Computed values

## monoclinic HfO2 (P21/c), Ba on Hf's site next to S on O's site, charge -1, spin 1/2, on the O site with 3 Hf at a mean 2.08 Å, about C1 symmetry
PBEsol on HSE06 geometries results
remark: this charge is never the stable one
spin population summed over all Ba atoms: 0.03 electrons
spin population summed over all Hf atoms: 0.02 electrons
spin population summed over all O atoms: 0.44 electrons
spin population summed over all S atoms: 0.51 electrons